DFT results

Crystal	Case	Functional	Remark	Result
Cl-terminated Si(100)-(2×1), one Cl per dimer atom	etch step H(g) → H (on its neighbour Si), with the surface's Si-Si parted (the first reaction of H• near the Si-Si back bond of (*Si)2(*SiCl)SiCl), lateral cell area of 1.18 nm²	HSE06-D3(BJ)//r2SCAN+rVV10	this method missed its lab check on barriers; a lower path may exist; another bond may react more easily; semilocal DFT tends to lower or remove radicals' barriers; the saddle may be that of another motion	ΔE‡ relative to the adsorbed state 0.05 eV; ETS relative to the separated reactants 0.03 eV; energy barrier for the back reaction 0.94 eV; maximum energy climb along the reaction path, from any state to a later one 0.05 eV
(Ca, Ta)-codoped w-GaN with Ca on 4.17% and Ta on 2.08% of cation sites	cell and ions relaxed to zero stress, single Ga45Ca2TaN48 SQS cell	HSE06	not checked against measurements	longitudinal wave velocity along the c axis at constant electric displacement 7.74 km/s